Simulation summary

When Nb2MoO6 [P2/c] is calculated with r2SCAN+U, the theoretical direct band gap is 0.68 eV. When the (10-11) facet of NaTi2Se3 [P6_3/mmc, #194] is calculated with r²SCAN, the surface energy is 0.57 J/m2. When Mn5Ni5Ga2 [Amm2, #38] is calculated with r²SCAN, the density ρ is 7.57 g/cm³, the decomposition energy ΔE_d (compound minus competing phases) is 73 meV per atom, the E_coh per atom is 4.01 eV atom⁻¹ and the density of states at the Fermi level is 0.64 per eV per atom. We ran r²SCAN on BaTi2PdAs4 [Pbcm, #57] and found that its total magnetic moment per atom is 0.00 Bohr magnetons per atom. We ran r2SCAN+rVV10 on Mo5S16 [P1, #1] and found that its bulk modulus B is 34 GPa. When BaIr2O5 [P-1, #2] is calculated with r²SCAN, the formation energy from the elements is -1.42 eV atom⁻¹. We ran r2SCAN+U on AlRhO3 [C2/m, #12] and found that its theoretical direct band gap is 1.82 eV. We ran r2SCAN+rVV10 on BiSc3O6 [Pcca] and found that its volume per atom is 13.0 A^3/atom. We ran r²SCAN on NaCaNi2Ti8N12 [C2/m, #12] and found that its formation energy from the elements is -1.42 eV atom⁻¹. When Co2Rh [P-3m1] is calculated with r2SCAN+rVV10, the density ρ is 10.22 g/cm³, the decomposition energy ΔE_d (compound minus competing phases) is 68 meV per atom, the E_coh per atom is 5.21 eV atom⁻¹ and the density of states at the Fermi level is 1.09 per eV per atom. We ran r²SCAN on HfV2Co [P4/nmm, #129] and found that its density ρ is 9.47 g/cm³, its decomposition energy ΔE_d (compound minus competing phases) is 149 meV per atom, its E_coh per atom is 5.16 eV atom⁻¹ and its density of states at the Fermi level is 0.89 per eV per atom. When LaAlSi [I4_1md, #109] is calculated with r²SCAN, the density ρ is 4.67 g/cm³, the decomposition energy ΔE_d (compound minus competing phases) is -56 meV per atom, the E_coh per atom is 4.81 eV atom⁻¹ and the density of states at the Fermi level is 0.11 per eV per atom. We ran r2SCAN+U+rVV10 on ScV2O6 [Cm, #8] (remark: the magnetic order is undecided) and found that its largest atomic magnetic moment is 0.69 μB, its μ_0M_s is 0.10 T and its E(lowest non-FM order) − E(FM) is 0.0 meV per magnetic atom. When ScAlP [P3m1, #156] is calculated with r2SCAN+rVV10, the volume per atom is 21.1 A^3/atom. We ran HSE06 on In3Al5As8 [P-4, #81] and found that its theoretical band gap is 1.87 eV. We ran r²SCAN on MgAu4Al3 [R3] and found that its formation energy from the elements is -0.40 eV atom⁻¹.